Within r2SCAN + transition-state theory with r2SCAN vibrations, Zr4Al3 (P6/mmm) (0.2 at.% excess Al) (remark: this method missed its lab check on diffusion in compounds; leaves out a mechanism that could be faster; a lower path may exist) is found to have an Ea of Zr net-transport diffusivity (not tracer) at 300 °C, ⊥ c of 4.59 eV, a base-10 logarithm of the in-plane (basal) diffusion coefficient of Zr for net transport rather than tracer motion, in cm²/s, at 100 °C of -64.0, a base-10 logarithm of the in-plane (basal) diffusion coefficient of Zr for net transport rather than tracer motion, in cm²/s, at 300 °C of -42.3, a base-10 logarithm of the in-plane (basal) diffusion coefficient of Zr for net transport rather than tracer motion, in cm²/s, at 400 °C of -36.3, an in-plane (basal) D0 for net mass transport of Zr, non-tracer of 0.01 cm²/s and a basal-plane activation volume ΔV* of the net-transport diffusion coefficient of Zr (not the tracer coefficient) of 1.00 atomic volumes.
Within HSE06 ΔSCF on r2SCAN geometries, an O atom (neighbours Zn at 1.95 Å (which has 4 O), Zn at 1.97 Å (4 O), Zn at 1.97 Å (4 O), Zn at 2.00 Å (4 O)) in amorphous Ga-Zn-O with Ga:Zn = 1:5 (pristine, quenched model 2) (remark: not checked against measurements; a learned potential made the glass) is found to have an O 1s core-level shift (CLS) from the mean O binding energy in the pristine film of -0.32 eV.
Within HSE06, a regular Si-O bond near the interface of SiO2 on Si0.5Ge0.5(001) strained to Si (0.6 Å into the Si0.5Ge0.5 from interface 1, total charge 0, reaction: Si-O + H2 → Si-H + H-O) (remark: one path at one site in one model; the reactants have a lower arrangement; not checked against measurements) is found to have a ΔEIS vs. neutral site + H2(g) of 0.32 eV.
Within CCSD(T)//ωB97X-D3(BJ), the gas-phase dissociation AsCl → As + Cl (remark: not checked against measurements) is found to have a bond strength (BDE, 0 K) of 2.98 eV.